Formula	Symmetry	Theory	Remark	Bulk modulus B0 [GPa]
TlGaCl2F4	C2/m	PET-MAD-S 1.6 (machine-learned potential)	-	35
Hf2SnS4Se2	Cm, No. 8	rVV10	-	35
SrAl2Te2Se2	Pnc2	MACE-MPA-0+D3(BJ) (machine-learned potential)	-	30
Al4P2AsSb	Pmm2, No. 25	GFN1-xTB (tight binding)	-	69
Li2SiF6	P-31m, No. 162	SevenNet-0 (machine-learned potential)	-	56
InGa5As3Sb3	P3m1, No. 156	PET-MAD-S 1.6 (machine-learned potential)	-	55
Sr4ZnAu	P4/mmm, No. 123	GGA-PBEsol	-	22
HgYAuGa	F-43m, No. 216	GGA-PBEsol	-	91
Nb2TaMo	Pmmm	PET-OMAD-S (machine-learned potential)	-	177
ScPd2Ga2	P-3m1, No. 164	GGA-PBEsol	-	119
Ba2AgAuO4	C2/m, No. 12	SevenNet-l3i5 (machine-learned potential)	-	68
TaRh2Al	P4/mmm, No. 123	HSE	-	243
Rb2AlF6	P-3m1, No. 164	WC	-	27
Zr3Si5	P-62m, No. 189	MACE-MPA-0 (machine-learned potential)	-	147
Ti2WIn	P4/mmm, No. 123	GGA-PBEsol	-	146
Sc3Hf2ZrRu6	Immm, No. 71	PET-OMat-S (machine-learned potential)	-	168
BaSr3Au4Sn2	C2, No. 5	SevenNet-l3i5 (machine-learned potential)	-	40
Li3CaRu2Ga6	R3m	GGA-PBEsol	-	85
ordered InP0.2As0.8	I-4m2, No. 119	PET-OMAD-S (machine-learned potential)	-	55
ordered Sn0.25Si0.375Ge0.375	Cm, No. 8	GFN1-xTB (tight binding)	-	68
RuCo8	I4/mmm, No. 139	MACE-MPA-0 (machine-learned potential)	-	201
Cu2Al2SeSTe2	C2, No. 5	GGA-PBEsol	-	67
Ni6SnSb	P-6m2, No. 187	optPBE-vdW	-	157
V7Cr	P-4m2, No. 115	GGA-PBEsol	-	203
Zr2ZnC	P63/mmc, No. 194	GGA-PBEsol	-	116
MoCoNi2Al2	I4/mmm, No. 139	r²SCAN	doubtful	192
MgZn5SSe5	Pm, No. 6	GGA-PBEsol	-	64
HfCo2Ag	P4/mmm, No. 123	GGA-PBEsol	-	187
YSc2N	R-3m, No. 166	HSE	-	74
Cs2TaOF5	I4mm, No. 107	MACE-MPA-0 (machine-learned potential)	-	12
Lu2In2GaN5	R-3m, No. 166	GGA-PBEsol	-	187
Mg2In3	R-3m, No. 166	r²SCAN	-	46